1. CaSeO3 (P21/c): r2SCAN meta-GGA volume 14 Å³ per atom
2. FeTl$_3$F$_6$ (P2$_1$/c): r2SCAN+U total magnetic moment per atom 0.0 μ_B/atom